We ran r2SCAN on the (Si_C–Cl_C) defect complex in 4H-SiC (4H polytype, charge +1, Cs symmetry, atom: the defect's Si, with 4 Si as neighbours) (remark: the structure may be metastable in r2SCAN) and found that its on-site force constant along the stiffest axis (all other atoms fixed) is 31.5 eV/Å², its middle eigenvalue of the on-site force-constant matrix with all other atoms held fixed is 29.2 eV/Å² and its smallest eigenvalue of the on-site force-constant matrix with all other atoms held fixed is 23.4 eV/Å².
When the (O_N–N_O) defect complex in sinoite (Si2N2O) (charge -2, C1 symmetry, atom: the defect's O, with 2 Si as neighbours) is calculated with r2SCAN (remark: the structure may be metastable in r2SCAN), the on-site force constant along the stiffest axis (all other atoms fixed) is 20.8 eV/Å², the middle eigenvalue of the on-site force-constant matrix with all other atoms held fixed is 14.6 eV/Å² and the smallest eigenvalue of the on-site force-constant matrix with all other atoms held fixed is 10.2 eV/Å².
We ran r2SCAN on the (V_N–C_Si) defect complex in beta-Si3N4 (charge +3, Cs symmetry, atom: the defect's C, with 3 N as neighbours) and found that its on-site force constant along the stiffest axis (all other atoms fixed) is 53.3 eV/Å², its middle eigenvalue of the on-site force-constant matrix with all other atoms held fixed is 48.1 eV/Å² and its smallest eigenvalue of the on-site force-constant matrix with all other atoms held fixed is 21.0 eV/Å².
We ran r2SCAN on B on Si's site next to Sb on Si's site in diamond cubic Si (Fd-3m) (charge 0, C3v symmetry, atom: the defect's B, with 3 Si and 1 Sb as neighbours) and found that its on-site force constant along the stiffest axis (all other atoms fixed) is 13.8 eV/Å², its middle eigenvalue of the on-site force-constant matrix with all other atoms held fixed is 13.8 eV/Å² and its smallest eigenvalue of the on-site force-constant matrix with all other atoms held fixed is 10.2 eV/Å².
We ran r2SCAN on the (O_i–Hf_Si) defect complex in low quartz (SiO2) (charge -2, C1 symmetry, atom: the defect's O, with 1 Si and 1 Hf as neighbours) and found that its on-site force constant along the stiffest axis (all other atoms fixed) is 36.6 eV/Å², its middle eigenvalue of the on-site force-constant matrix with all other atoms held fixed is 12.3 eV/Å² and its smallest eigenvalue of the on-site force-constant matrix with all other atoms held fixed is 4.34 eV/Å².
We ran r2SCAN on Si_Y in C-type Y2O3 (charge -1, C1 symmetry, atom: the defect's Si, with 3 O and 3 Y as neighbours) and found that its on-site force constant along the stiffest axis (all other atoms fixed) is 30.7 eV/Å², its middle eigenvalue of the on-site force-constant matrix with all other atoms held fixed is 28.2 eV/Å² and its smallest eigenvalue of the on-site force-constant matrix with all other atoms held fixed is 21.6 eV/Å².
When the (H_i–Si_In) defect complex in bixbyite In2O3 (No. 206) (charge +2, C1 symmetry, atom: the defect's H, with 1 O as neighbours) is calculated with r2SCAN, the on-site force constant along the stiffest axis (all other atoms fixed) is 40.1 eV/Å², the middle eigenvalue of the on-site force-constant matrix with all other atoms held fixed is 3.60 eV/Å², the smallest eigenvalue of the on-site force-constant matrix with all other atoms held fixed is 3.10 eV/Å² and the harmonic ZPE(H) − ZPE(D) is 92 meV.
When H_i in c-BN (charge +1, Cs symmetry, atom: the defect's H, with 1 N and 1 B as neighbours) is calculated with r2SCAN, the on-site force constant along the stiffest axis (all other atoms fixed) is 43.5 eV/Å², the middle eigenvalue of the on-site force-constant matrix with all other atoms held fixed is 6.81 eV/Å², the smallest eigenvalue of the on-site force-constant matrix with all other atoms held fixed is 1.97 eV/Å² and the harmonic ZPE(H) − ZPE(D) is 96 meV.
When N_i in ZrHfO4 (No. 7) (polar orthorhombic phase, Hf and Zr in alternate (001) planes, charge 0, at a 3-fold site of O, C1 symmetry, atom: the defect's N, with 1 O, 1 Hf and 2 Zr as neighbours) is calculated with r2SCAN, the on-site force constant along the stiffest axis (all other atoms fixed) is 43.7 eV/Å², the middle eigenvalue of the on-site force-constant matrix with all other atoms held fixed is 19.4 eV/Å² and the smallest eigenvalue of the on-site force-constant matrix with all other atoms held fixed is 5.94 eV/Å².
We ran r2SCAN on interstitial H next to interstitial H in HfSiO4 (I41/amd) (charge 0, C2 symmetry, atom: one of the defect's two H, with 1 H and 1 Hf as neighbours) and found that its on-site force constant along the stiffest axis (all other atoms fixed) is 37.6 eV/Å², its middle eigenvalue of the on-site force-constant matrix with all other atoms held fixed is 3.80 eV/Å², its smallest eigenvalue of the on-site force-constant matrix with all other atoms held fixed is 2.55 eV/Å² and its harmonic ZPE(H) − ZPE(D) is 75 meV.
We ran r2SCAN on the (H_i–C_O) defect complex in sapphire (Al2O3) (charge +1, C1 symmetry, atom: the defect's H, with 1 C and 2 Al as neighbours) and found that its on-site force constant along the stiffest axis (all other atoms fixed) is 35.5 eV/Å², its middle eigenvalue of the on-site force-constant matrix with all other atoms held fixed is 5.34 eV/Å², its smallest eigenvalue of the on-site force-constant matrix with all other atoms held fixed is 4.11 eV/Å² and its harmonic ZPE(H) − ZPE(D) is 94 meV.
When the (H_i–H_i) defect complex in wurtzite AlN (charge 0, C3v symmetry, atom: one of the defect's two H, with 1 H as neighbours) is calculated with r2SCAN, the on-site force constant along the stiffest axis (all other atoms fixed) is 36.4 eV/Å², the middle eigenvalue of the on-site force-constant matrix with all other atoms held fixed is 2.06 eV/Å², the smallest eigenvalue of the on-site force-constant matrix with all other atoms held fixed is 2.04 eV/Å² and the harmonic ZPE(H) − ZPE(D) is 72 meV.
We ran r2SCAN on the (H_i–N_Se) defect complex in 2H-WSe2 (No. 194) (2H polytype, at the measured lattice, charge 0, C3v symmetry, atom: the defect's N, with 1 H and 3 W as neighbours) and found that its on-site force constant along the stiffest axis (all other atoms fixed) is 58.3 eV/Å², its middle eigenvalue of the on-site force-constant matrix with all other atoms held fixed is 17.0 eV/Å² and its smallest eigenvalue of the on-site force-constant matrix with all other atoms held fixed is 16.7 eV/Å².
We ran r2SCAN on the (O_i–Ti_Hf) defect complex in monoclinic HfO2 (charge 0, at a 3-fold site of O, C1 symmetry, atom: the defect's O, with 1 O and 2 Hf as neighbours) and found that its on-site force constant along the stiffest axis (all other atoms fixed) is 26.5 eV/Å², its middle eigenvalue of the on-site force-constant matrix with all other atoms held fixed is 12.1 eV/Å² and its smallest eigenvalue of the on-site force-constant matrix with all other atoms held fixed is 4.88 eV/Å².
We ran r2SCAN on Sc on Ga's site next to interstitial H in wurtzite GaN (P63mc) (charge +1, Cs symmetry, atom: the defect's H, with 1 N as neighbours) and found that its on-site force constant along the stiffest axis (all other atoms fixed) is 38.7 eV/Å², its middle eigenvalue of the on-site force-constant matrix with all other atoms held fixed is 3.64 eV/Å², its smallest eigenvalue of the on-site force-constant matrix with all other atoms held fixed is 3.34 eV/Å² and its harmonic ZPE(H) − ZPE(D) is 92 meV.
When H_i in monoclinic ZrO2 (charge -1, C1 symmetry, atom: the defect's H, with 3 Zr and 4 O as neighbours) is calculated with r2SCAN, the on-site force constant along the stiffest axis (all other atoms fixed) is 7.58 eV/Å², the middle eigenvalue of the on-site force-constant matrix with all other atoms held fixed is 6.56 eV/Å², the smallest eigenvalue of the on-site force-constant matrix with all other atoms held fixed is 2.93 eV/Å² and the harmonic ZPE(H) − ZPE(D) is 65 meV.
When N on Ge's site next to interstitial H in diamond-cubic Ge (Fd-3m) (at the measured lattice, charge 0, C3v symmetry, atom: the defect's H, with 1 N as neighbours) is calculated with r2SCAN, the on-site force constant along the stiffest axis (all other atoms fixed) is 24.5 eV/Å², the middle eigenvalue of the on-site force-constant matrix with all other atoms held fixed is 4.19 eV/Å², the smallest eigenvalue of the on-site force-constant matrix with all other atoms held fixed is 4.19 eV/Å² and the harmonic ZPE(H) − ZPE(D) is 83 meV.
When interstitial F in InGaZnO4 (P2/m) (Ga and Zn ordered in rows, charge -1, Cs symmetry, atom: the defect's F, with 1 Ga, 2 Zn and 6 O as neighbours) is calculated with r2SCAN, the on-site force constant along the stiffest axis (all other atoms fixed) is 15.3 eV/Å², the middle eigenvalue of the on-site force-constant matrix with all other atoms held fixed is 15.2 eV/Å² and the smallest eigenvalue of the on-site force-constant matrix with all other atoms held fixed is 5.78 eV/Å².